Computed values

Crystal, System, Theory, Remark, Result
a-InGaZnO (In:Ga:Zn = 3:1:1), "O atom (bonded to 3 In and 1 Zn; 1.70 Å from the defect) at an O vacancy (charge +2; the missing O was bonded to 2 In and 2 Zn; nearest metals In at 2.2 Å, In at 2.3 Å, Zn at 2.4 Å, Zn at 2.8 Å and Zn at 3.0 Å)", r2SCAN, such values missed their lab check; a learned potential made the glass, quadrupole coupling C_Q of ¹⁷O 2.73 MHz; field-gradient asymmetry η 0.32
glassy InGaZnO4, "O atom (bonded to 1 In, 1 Ga and 1 Zn; 3.21 Å from the defect) at interstitial H (charge +1; as a hydroxyl; nearest metals Zn at 2.4 Å, In at 2.7 Å, In at 2.9 Å, Zn at 2.9 Å and In at 2.9 Å)", HSE06 on r2SCAN geometries, such values missed their lab check; a learned potential made the glass; includes a lasting rearrangement of the glass, quadrupole coupling C_Q of ¹⁷O 4.95 MHz
a-InGaZnO (In:Ga:Zn = 5:1:3), "O atom (bonded to 3 In and 1 Zn; 3.09 Å from the defect) at an O vacancy holding two H (charge 0; as two H on metals; the missing O was bonded to 3 In and 1 Zn; nearest metals In at 2.0 Å, In at 2.5 Å, Zn at 2.5 Å, In at 2.7 Å and In at 2.8 Å)", LAK on r2SCAN geometries, such values missed their lab check; a learned potential made the glass; includes a lasting rearrangement of the glass, quadrupole coupling C_Q of ¹⁷O 0.98 MHz
amorphous In-Ga-Zn oxide (In:Ga:Zn = 2:1:2), "O atom (bonded to 1 In, 1 Ga and 1 Zn; 2.21 Å from the defect) at an O vacancy holding one H (charge +1; as H on metal; the missing O was bonded to 2 Ga and 1 Zn; nearest metals Ga at 1.8 Å, Zn at 2.1 Å, Ga at 2.3 Å, Zn at 2.9 Å and In at 3.2 Å)", r2SCAN, such values missed their lab check; a learned potential made the glass, quadrupole coupling C_Q of ¹⁷O 4.67 MHz; field-gradient asymmetry η 0.86
amorphous indium zinc oxide with an atomic In:Zn ratio of 1:3, "O atom (bonded to 4 In; 3.81 Å from the defect) at interstitial H (charge -1; as H on metal; nearest metals Zn at 1.6 Å, Zn at 1.9 Å, In at 2.9 Å, Zn at 3.0 Å and Zn at 3.0 Å)", HSE06 on r2SCAN geometries, such values missed their lab check; a learned potential made the glass; usually not the lowest form at this charge, quadrupole coupling C_Q of ¹⁷O -1.95 MHz
a-InGaZnO (In:Ga:Zn = 1:4:1), "O atom (bonded to 1 In and 2 Ga at 1.84 to 2.46 Å), defect-free, quenched sample 1", r2SCAN, such values missed their lab check; a learned potential made the glass, quadrupole coupling C_Q of ¹⁷O -3.48 MHz; field-gradient asymmetry η 0.62
amorphous In-Ga-Zn oxide (In:Ga:Zn = 2:3:1), "O atom (bonded to 3 In and 1 Zn at 2.00 to 2.36 Å), defect-free, quenched sample 1", HSE06 on r2SCAN geometries, such values missed their lab check; a learned potential made the glass, quadrupole coupling C_Q of ¹⁷O -2.11 MHz
a-InGaZnO (In:Ga:Zn = 1:3:2), "O atom (bonded to 1 In and 2 Ga; 2.75 Å from the defect) at an O vacancy holding one H (charge +1; as H on metal; the missing O was bonded to 3 Ga and 1 Zn; nearest metals Ga at 1.8 Å, Ga at 2.2 Å, Ga at 2.3 Å, Zn at 2.3 Å and Ga at 2.9 Å)", r2SCAN, such values missed their lab check; a learned potential made the glass, quadrupole coupling C_Q of ¹⁷O 5.46 MHz; field-gradient asymmetry η 0.19
amorphous In-Ga-Zn oxide (In:Ga:Zn = 3:1:2), "O atom (bonded to 3 In and 1 Zn; 2.83 Å from the defect) at an O vacancy holding one H (charge +1; as H on metal; the missing O was bonded to 3 In; nearest metals In at 2.0 Å, In at 2.3 Å, In at 2.5 Å, Zn at 3.6 Å and In at 3.7 Å)", HSE06 on r2SCAN geometries, such values missed their lab check; a learned potential made the glass, quadrupole coupling C_Q of ¹⁷O -2.66 MHz
a-InGaZnO (In:Ga:Zn = 2:1:1), "O atom (bonded to 2 In and 1 Ga at 1.81 to 2.16 Å), defect-free, quenched sample 6", HSE06 on r2SCAN geometries, such values missed their lab check; a learned potential made the glass, quadrupole coupling C_Q of ¹⁷O 3.12 MHz
amorphous In-Ga oxide (In:Ga = 1:1), "O atom (bonded to 2 In and 2 Ga at 1.83 to 2.58 Å), defect-free, quenched sample 2", LAK on r2SCAN geometries, such values missed their lab check; a learned potential made the glass, quadrupole coupling C_Q of ¹⁷O 3.65 MHz
amorphous indium zinc oxide with an atomic In:Zn ratio of 1:1, "O atom (bonded to 3 In and 2 Zn; to 2 In and 2 Zn without the defect; 2.60 Å from the defect) at an O vacancy holding two H (charge 0; as two H on metals; the missing O was bonded to 4 In; nearest metals In at 2.1 Å, In at 2.2 Å, In at 2.2 Å, In at 2.3 Å and Zn at 3.5 Å)", r2SCAN, such values missed their lab check; a learned potential made the glass, quadrupole coupling C_Q of ¹⁷O -2.93 MHz; field-gradient asymmetry η 0.73